compound & symmetry & theory & weighted hole mobility, the mobility times the density-of-states mass to the power 3/2 [cm²/(V s)] & hole mobility in the basal plane, where the crystal is tetragonal, trigonal or hexagonal [cm²/(V s)] \\
\hline
MgAl2SiN4 & I-42m & PBEsol, with HSE06's band energies & 240 & 9 \\